Simulation summary

Compound  Space group  System  Method  Remark  Result
Al  Fm3̄m, No. 225  cleavage along a (111) plane doped with Te at Al sites, tellurium sheet concentration 3.63/nm², equivalent to 1 in every 4 primitive planar cells, neutral supercell, split at an interlayer distance of 2.30 Å  DFT (r2SCAN)  the guests' form in the crystal is probably only metastable  traction at a rigid opening displacement of 0.25 Å 6.50 GPa; traction at a rigid opening displacement of 0.45 Å 8.20 GPa; traction at a rigid opening displacement of 0.65 Å 7.79 GPa; traction at a rigid opening displacement of 0.9 Å 6.64 GPa; traction at a rigid opening displacement of 1.4 Å 4.36 GPa; traction at a rigid opening displacement of 2.2 Å 2.04 GPa
Rh  Fm3̄m, No. 225  (100) cleavage, bulk interplanar distance at the cut d = 1.90 Å  DFT (r2SCAN)  -  traction at a rigid opening displacement of 1.05 Å 27.6 GPa; traction at a rigid opening displacement of 1.4 Å 19.7 GPa; traction at a rigid opening displacement of 1.9 Å 11.0 GPa; traction at a rigid opening displacement of 2.6 Å 4.16 GPa; traction at a rigid opening displacement of 3.6 Å 0.92 GPa